At the RPBE level, the Σ3 (112)[1-10] STGB in IrAl (CsCl structure) (0 K tensile test normal to the GB at fixed cross section, bicrystal model with 40 sites, 4.2 Å smallest width and 12 Å GB spacing, plane waves up to 450 eV, elongation relative to the clean bicrystal, tension positive) shows a σn at ε = 0% of 0.0 GPa, a σn at ε = 3% of 9.4 GPa, a σn at ε = 6% of 16.3 GPa, a σn at ε = 9% of 21.3 GPa, a σn at ε = 12% of 24.8 GPa and a σn at ε = 13.5% of 26.1 GPa. According to DFT-PBEsol, a Σ5 (210)[001] symmetric tilt boundary in fcc Cu containing interstitial N (GB doped with 1 N per 0.14 nm², tension along z (GB normal) at 0 K, εxx = εyy = 0, 30-site bicrystal, min. width 3.6 Å, inter-GB distance 12 Å, εzz referred to the undoped bicrystal length, σzz > 0 for tension) (remark: a rearranged structure's, as it has already given way in part) has a σn at ε = 15% of 11.3 GPa, a σn at ε = 18% of 14.0 GPa, a σn at ε = 21% of 16.0 GPa, a σn at ε = 24% of 17.3 GPa, a σn at ε = 27% of 15.6 GPa and a σn at ε = 30% of 16.8 GPa. At the DFT-r2SCAN level, the Σ3 [1-10]-axis symmetric tilt grain boundary with (112) boundary plane in bcc W (0 K tensile test normal to the GB at fixed cross section, bicrystal model with 20 sites, 2.7 Å smallest width and 13 Å GB spacing, plane waves up to 450 eV, elongation relative to the clean bicrystal, tension positive) shows a σn at ε = 18% of 45.5 GPa, a σn at ε = 21% of 47.8 GPa and a σn at ε = 24% of 49.4 GPa. At the RPBE level, fcc Al with Ga in place of Al at its Σ7 (321)[-111] symmetric tilt grain boundary (GB doped with 1 Ga per 0.30 nm², tension along z (GB normal) at 0 K, εxx = εyy = 0, 52-site bicrystal, min. width 4.9 Å, inter-GB distance 14 Å, εzz referred to the undoped bicrystal length, σzz > 0 for tension) shows a σn at ε = 0% of 0.2 GPa, a σn at ε = 3% of 2.8 GPa, a σn at ε = 6% of 4.6 GPa, a σn at ε = 9% of 5.5 GPa, a σn at ε = 12% of 5.9 GPa and a σn at ε = 15% of 6.9 GPa. At the DFT-r2SCAN level, a perfect crystal of C11b WSi2 (uniaxial extension normal to (112), 0 K, transverse dimensions held constant, no shearing, minimal periodic cell forbids slip, + = tension) shows a σn at ε = 15.75% of 36.9 GPa, a σn at ε = 16.5% of 36.5 GPa, a σn at ε = 18% of 35.2 GPa, a σn at ε = 21% of 31.5 GPa and a σn at ε = 24% of 28.1 GPa.